tetragonal (P42/nmc) Hf0.5Zr0.5O2 with Ca on 6.25% of the cation sites and compensating vacancies on 3.12% of the O sites, clamped to the polar phase's (111) plane at +2% biaxial strain, in its own lowest orientation, one quasi-random Hf15Zr15Ca2O62 cell by DFT-LDA (remark: not checked against measurements; the tetragonal cell is distorted, and is tetragonal only on average) → ε∞ (mean) 5.19
gas-phase dissociative electron attachment e⁻ + WO(NMe2) → WO⁻ + NMe2 by B2GP-PLYP-D3(BJ)//ωB97X-D3(BJ) (remark: not checked against measurements) → Eth (thermochemical, 0 K) 2.76 eV
additional O atom in a-TiSi, in one cell, at the highest saddle of the easiest endless path, with nearby atoms Si 1.70, Ti 2.05, Ti 2.21, Ti 2.44 Å away by r2SCAN meta-GGA (remark: a learned potential made the glass; no mode is imaginary here, as the unstable one also moves the host) → ω_min of the three O vibrational modes in the frozen-host approximation 156 1/cm, frozen-host O vibrational frequency ν2 (second of three in ascending order) 371 1/cm, highest of the three local vibrational mode (LVM) frequencies of O in the frozen host 573 1/cm
D022 Al3Hf, r2SCAN-optimized geometry by PBEsol + Boltzmann transport with a constant relaxation time (remark: the same calculation in r2SCAN missed its lab check on Hall coefficients for a constant mean free path; a component's sign depends on the scattering that is assumed) → initial slope dρ_H/dB of the ordinary Hall resistivity for B ∥ a at 295 K (negative if electron-like) -0.441 ×10⁻¹⁰ m³/C, low-field ordinary RH (295 K, H ∥ c) 1.01 ×10⁻¹⁰ m³/C, direction-averaged ordinary low-field Hall coefficient RH at 295 K (negative for electrons) 0.043 ×10⁻¹⁰ m³/C
the aqueous conversion of [TiO(C2H3O2)2(H2O)2] (pentagonal bipyramidal, singlet, ligand bound by 4 carboxyl O) to [Ti(C2H3O2)(C2H4O2)(OH)3] (octahedral, singlet, ligand bound by 3 carboxyl O, protonated at carboxyl O), balanced by liquid water; ligand, in any protonation state: acetate by ωB97M-V/SMD//B3LYP-D4 with 12 explicit outer waters and a learned potential's vibrations (remark: not checked against measurements; unsure by about 10 kJ/mol) → standard Gibbs energy change at 25 °C 24.0 kJ/mol
bare tetragonal W2N(001), of the β-Mo2N type, surface W atom (bonded to 3 N; 2.2 Å below the surface's top heavy atom; one of 16 alike) by RPBE ΔSCF on r²SCAN+rVV10 geometries (remark: its lab check passed, but had no case like this; the surface is metastable, as it has a lower form; its calibration, in a metal, may not carry over) → W 4f7/2 core-electron binding energy (CEBE) from EF on a scale anchored to one measured line 31.77 eV
one added water molecule (whole or as two hydroxyls) in amorphous In-Ga-Zn oxide (In:Ga:Zn = 1:1:2), mean over sites beside voids by HSE06 (relaxed in HSE06) (remark: a learned potential made the glass; not checked against measurements, and a related check on crystals missed) → total energy of the two-hydroxyl configuration minus that of the molecular configuration -0.57 eV
hydroxylated anatase TiO2(001), with 4.7 terminal OH per nm², C atom (in C9H21O3Ti; bonded to H, O and 2 C; one of 3 alike) of the adsorbed product of the step O-H* + Ti(OiPr)4 → O-Ti(OiPr)3* + iPrOH, coverage 0.78 per nm² by r²SCAN on r²SCAN+rVV10 geometries (remark: the real surface's full reconstruction is left out; the product may have lower forms) → atoms-in-molecules (AIM) charge on C in the ground state 0.49 e, Q_Bader of C (final state, incl. core-hole charge) -0.56 e, Bader electrons gained by the adsorbate upon core-hole creation (overestimates the charge transfer) 0.12, initial-state C 1s CLS range over like atoms (max − min) 0.23 eV
[CrCl2(H2O)4]⁺ dissolved in water, geometry: octahedral, multiplicity: 4 by B3LYP-D4/C-PCM with no outer waters → highest vibrational wavenumber in the harmonic approximation 3785 1/cm
Ge-doped antipolar orthorhombic Pbca ZrO2 with 6.25% of the cation sites occupied by Ge, film constrained in plane to the (001) net of the polar phase, biaxially strained by 0%, own lowest-energy orientation, alloy modeled by one Zr30Ge2O64 SQS by DFT-LDA (remark: not checked against measurements) → energy relative to the polar o-phase (Pca2_1) film 10.9 meV per formula unit
Si(100)-(2×1), with one H on each dimer atom, etch step (*Si)2(*SiH)SiH + H2O(g) + H2O(g) → (*Si)2(*SiH)Si(OH) + H2(g) + H2O(g) (H2O replacing H, with a second H2O as the proton's relay), 1.18 nm² cell by RPBE//r²SCAN+rVV10 (remark: r2SCAN+rVV10 missed its lab check on barriers) → energy barrier from the adsorbed state 1.26 eV, ETS − E_separated reactants 1.39 eV, reverse barrier height referenced to the adsorbed products 1.73 eV, effective barrier including desorption, defined as the largest rise from any state to a later state 1.39 eV
vapor-phase conversion of SiBr4 and Al(CH3)3 into SiBr3CH3 and Al(CH3)2Br by exchange of ligands by PBE0-D3(BJ)//ωB97X-D3(BJ) (remark: not checked against measurements) → ΔH of reaction at 298 K -110.7 kJ/mol
Os (P63/mmc), free-standing 1.1 nm thick (11-20) film, 8 atomic layers by PBEsol on rescaled r²SCAN geometries (remark: the relaxation wasn't fully converged; functionals differ widely on its moments) → largest atomic moment, m_max 0.00 μ_B
dissociation of adsorbed Mo(PF)F2 into adsorbed Mo(PF)F and F on Mo(110) by rev-vdW-DF2 (remark: this method missed its lab check) → ETS − EIS, with the adsorbed reactant as initial state 0.18 eV
MoO adsorbed on Si-terminated Mo5Si3(110) by rev-vdW-DF2 → minimum adsorbate–surface Mo–Si distance 2.44 Å, shortest Mo(adsorbate)–Mo(surface) bond length 3.09 Å, length of the Mo–O bond in the adsorbed state 1.69 Å
elemental mercury (P6/mmm), r2SCAN-optimized geometry by HSE06 hybrid DFT (remark: the lattice has imaginary phonons at 295 K in one or more functionals) → product of bulk resistivity and electron mean free path for current along a, with constant mean free path 24.0 ×10⁻¹⁶ Ω m², ρ₀λ product along c (constant mean free path approximation) 34.7 ×10⁻¹⁶ Ω m², resistivity-mean free path product ρλ in the constant-λ approximation (from the orientationally averaged conductivity) 26.8 ×10⁻¹⁶ Ω m²
intermediate in the aqueous oxidation of the Ge-Si bond of GeF3-SiH3 (a cluster model of SiGe) by H2O2, 3 further explicit waters, etchant at 1 mol/L, multistep oxidation; at this point: with the bond broken and nothing in its place by B3LYP-D4/C-PCM → Ge(central)–Si(leaving) bond length 5.913 Å
SiF4 adsorbed on the Si/Ti-terminated Ti5Si3(0001) surface by RPBE//rev-vdW-DF2 (remark: the same calculation in rev-vdW-DF2 missed its lab check; the program warned about an electronic state) → adsorption energy E_ads (negative = bound) -0.56 eV, energy of formation from HF(g), SiH4(g) and H2(g) -5.19 eV
perovskite modification of CaTiO3, P21/m film in (001) orientation, in-plane lattice locked to LaNiO3, pseudocubic axes labeled so that a ≤ b by DFT (PBEsol) (remark: not checked against measurements; its symmetry isn't settled) → a-axis length 3.796 Å, unit-cell dimension b 3.796 Å, unit cell parameter c 3.813 Å, V/f.u. 54.92 Å3, mean octahedron–anion–octahedron bond angle 153.7 deg, largest cell-angle deviation Δθ_max from 90° 1.1 deg
GaN (wurtzite), Mg content 25% and Si content 25% of cation sites, no applied stress, one SQS realization with cell contents Ga24Mg12Si12N48, uniformly poled (one domain) by DFT (PBEsol) (remark: the same calculation in r2SCAN+rVV10 missed its lab check) → d33 piezoelectric coefficient 4.5 pm/V, d31 piezoelectric coefficient -2.1 pm/V, d15 piezoelectric coefficient -3.2 pm/V, film piezoelectric modulus d33,f under substrate clamping, along c 3.34 pm/V
Ti5Al2C3 MAX phase, r2SCAN-optimized geometry by DFT (PBEsol) → product of bulk resistivity and electron mean free path for current along a, with constant mean free path 13.8 ×10⁻¹⁶ Ω m², ρ₀λ product along c (constant mean free path approximation) 75.0 ×10⁻¹⁶ Ω m², resistivity-mean free path product ρλ in the constant-λ approximation (from the orientationally averaged conductivity) 19.0 ×10⁻¹⁶ Ω m²
TiBe (Pm-3m) by PBEsol + Boltzmann transport with electron-phonon scattering (remark: the same calculation in r2SCAN missed its lab check) → phonon-limited electrical resistivity at 295 K 23.4 μΩ·cm, electron mean free path λ at 295 K, from the ρλ product and the phonon-limited resistivity 14.3 nm
the gas-phase protolysis Zn(C2H5)2 + N2H4 → Zn(NH2NH)(C2H5) + C2H6 by r²SCAN-D4//ωB97X-D3(BJ) (remark: the same calculation in ωB97M-V missed its lab check on activation energies) → ΔH‡(298 K) relative to separated reactants on the singlet surface 77.0 kJ/mol
fluorinated wz-ZnO(10-10), 11.9 F nm⁻², reaction Zn* + 2 F* + Hhfac(g) → Zn vacancy + ZnF(hfac)(g) + HF(g) at a top Zn atom (originally bonded to 4 F and 1 O), periodic surface cell, 1.34 nm² in area by rev-vdW-DF2//r²SCAN+rVV10 (remark: r2SCAN+rVV10 missed its lab check on which materials etch; the surface is metastable, as it has a lower form) → overall reaction energy per removed atom 1.86 eV